With DFT (r2SCAN), we obtain for an O vacancy with added F near the interface of amorphous La2O3 on amorphous SiO2 (1.8 Å into the amorphous La2O3 from interface 1) (remark: one site in one model; a metastable level in HSE06; includes a wider rearrangement of the stack; involves a charge at which the stack's own anions bond to each other; an unsure charge correction; the same calculation in HSE06 missed its lab check) a +3/+2 trap level above the valence band edge of amorphous La2O3 of 1.07 eV.